Calculated properties

Task: estimate the r²SCAN+rVV10//PBE0-D3(BJ) result for the gas-phase reaction Cu4I4 → 4 CuI (remark: not checked against measurements).
Answer: ΔH_298 of dissociation 787.5 kJ mol⁻¹

Task: estimate the ωB97M(2)//PBE0-D3(BJ) result for the gas-phase reaction [InMe2Cl]2 → 2 InMe2Cl.
Answer: dissociation enthalpy (T = 298 K) 136.1 kJ mol⁻¹

Task: estimate the ωB97M(2)//PBE0-D3(BJ) result for the gas-phase reaction [CuBr]2 → 2 CuBr (remark: not checked against measurements).
Answer: dissociation enthalpy (T = 298 K) 234.2 kJ mol⁻¹

Q: What does r²SCAN-D4//PBE0-D3(BJ) give for the gas-phase reaction [La(NHtBu)3]2 → 2 La(NHtBu)3 (remark: not checked against measurements)?
A: The dissociation enthalpy (T = 298 K) is 199.0 kJ mol⁻¹.

Task: estimate the ωB97M-V//PBE0-D3(BJ) result for the gas-phase reaction [Mg(SiH3)2]2 → 2 Mg(SiH3)2 (remark: not checked against measurements).
Answer: dissociation enthalpy (T = 298 K) 91.3 kJ mol⁻¹, ΔGr at 298 K and 1 bar 37 kJ mol⁻¹, ΔGr at 500 K and 1 bar -1 kJ mol⁻¹ and ΔGr at 700 K and 1 bar -37 kJ mol⁻¹

Task: estimate the ωB97M-V//PBE0-D3(BJ) result for the gas-phase reaction [CdI2]2 → 2 CdI2 (remark: not checked against measurements).
Answer: dissociation enthalpy (T = 298 K) 81.5 kJ mol⁻¹, ΔGr at 298 K and 1 bar 41 kJ mol⁻¹, ΔGr at 500 K and 1 bar 12 kJ mol⁻¹ and ΔGr at 700 K and 1 bar -18 kJ mol⁻¹

Q: What does r²SCAN-D4//PBE0-D3(BJ) give for the gas-phase reaction [Sn(OiPr)2]2 → 2 Sn(OiPr)2 (remark: not checked against measurements)?
A: The dissociation enthalpy (T = 298 K) is 164.1 kJ mol⁻¹.

Task: estimate the PBE0-D3(BJ) result for the gas-phase reaction [Mg(iPr)2]2 → 2 Mg(iPr)2 (remark: not checked against measurements).
Answer: dissociation enthalpy (T = 298 K) 120.7 kJ mol⁻¹ and ΔS_rxn at 298 K and 1 bar 195 J/(mol K)

Q: What does ωB97M-V//PBE0-D3(BJ) give for the gas-phase reaction [La(SiMe3)3]2 → 2 La(SiMe3)3 (remark: not checked against measurements)?
A: The dissociation enthalpy (T = 298 K) is 338.9 kJ mol⁻¹, the ΔGr at 298 K and 1 bar is 258 kJ mol⁻¹, the ΔGr at 500 K and 1 bar is 203 kJ mol⁻¹ and the ΔGr at 700 K and 1 bar is 150 kJ mol⁻¹.

Task: estimate the RPBE//PBE0-D3(BJ) result for the gas-phase reaction Mo2Cl10 → 2 MoCl5 (remark: not checked against measurements; a ground state's spin is unsure).
Answer: ΔH_298 of dissociation -29.2 kJ mol⁻¹

Q: What does RPBE//PBE0-D3(BJ) give for the gas-phase reaction Al2H2(CH3)4 → 2 AlH(CH3)2 (remark: not checked against measurements)?
A: The ΔH_298 of dissociation is 118.1 kJ mol⁻¹.

Task: estimate the CCSD(T)//PBE0-D3(BJ) result for the gas-phase reaction [GaMe2(OMe)]2 → 2 GaMe2(OMe) (remark: not checked against measurements).
Answer: dissociation enthalpy (T = 298 K) 192.5 kJ mol⁻¹

Task: estimate the PBE0-D3(BJ) result for the gas-phase reaction [Ti(NCO)4]2 → 2 Ti(NCO)4 (remark: not checked against measurements).
Answer: dissociation enthalpy (T = 298 K) 45.8 kJ mol⁻¹ and ΔS_rxn at 298 K and 1 bar 178 J/(mol K)

Q: What does PBE0-D3(BJ) give for the gas-phase reaction [Ga(NMe2)3]2 → 2 Ga(NMe2)3 (remark: not checked against measurements)?
A: The dissociation enthalpy (T = 298 K) is 156.6 kJ mol⁻¹ and the ΔS_rxn at 298 K and 1 bar is 218 J/(mol K).

Q: What does r²SCAN-D4//PBE0-D3(BJ) give for the gas-phase reaction [InEt3]2 → 2 InEt3 (remark: the dimer is a loose pair)?
A: The dissociation enthalpy (T = 298 K) is 47.4 kJ mol⁻¹.

Q: What does ωB97M-V//PBE0-D3(BJ) give for the gas-phase reaction [GaMeCl2]2 → 2 GaMeCl2?
A: The dissociation enthalpy (T = 298 K) is 101.0 kJ mol⁻¹, the ΔGr at 298 K and 1 bar is 46 kJ mol⁻¹, the ΔGr at 500 K and 1 bar is 7 kJ mol⁻¹ and the ΔGr at 700 K and 1 bar is -32 kJ mol⁻¹.

Q: What does ωB97M(2)//PBE0-D3(BJ) give for the gas-phase reaction [BMe2Et]2 → 2 BMe2Et (remark: not checked against measurements; the dimer is a loose pair)?
A: The dissociation enthalpy (T = 298 K) is 9.6 kJ mol⁻¹.

Task: estimate the ωB97M(2)//PBE0-D3(BJ) result for the gas-phase reaction [Sc(vinyl)3]2 → 2 Sc(vinyl)3 (remark: not checked against measurements).
Answer: dissociation enthalpy (T = 298 K) 182.1 kJ mol⁻¹

Task: estimate the ωB97M(2)//PBE0-D3(BJ) result for the gas-phase reaction [InF]2 → 2 InF.
Answer: dissociation enthalpy (T = 298 K) 134.2 kJ mol⁻¹

Task: estimate the ωB97M-V//PBE0-D3(BJ) result for the gas-phase reaction [SnCl4]2 → 2 SnCl4 (remark: the dimer is a loose pair).
Answer: dissociation enthalpy (T = 298 K) 15.7 kJ mol⁻¹, ΔGr at 298 K and 1 bar -24 kJ mol⁻¹, ΔGr at 500 K and 1 bar -56 kJ mol⁻¹ and ΔGr at 700 K and 1 bar -89 kJ mol⁻¹

Task: estimate the r²SCAN-D4//PBE0-D3(BJ) result for the gas-phase reaction [ZnH2]2 → 2 ZnH2 (remark: not checked against measurements).
Answer: dissociation enthalpy (T = 298 K) 59.1 kJ mol⁻¹

Q: What does PBE0-D3(BJ) give for the gas-phase reaction [BMe2(NEt2)]2 → 2 BMe2(NEt2) (remark: not checked against measurements)?
A: The dissociation enthalpy (T = 298 K) is 14.8 kJ mol⁻¹ and the ΔS_rxn at 298 K and 1 bar is 288 J/(mol K).

Q: What does CCSD(T)//PBE0-D3(BJ) give for the gas-phase reaction [MoOF4]2 → 2 MoOF4 (remark: not checked against measurements)?
A: The dissociation enthalpy (T = 298 K) is 69.2 kJ mol⁻¹.

Task: estimate the r²SCAN-D4//PBE0-D3(BJ) result for the gas-phase reaction [Mo(OiPr)4]2 → 2 Mo(OiPr)4 (remark: not checked against measurements; a ground state's spin is unsure).
Answer: dissociation enthalpy (T = 298 K) 176.1 kJ mol⁻¹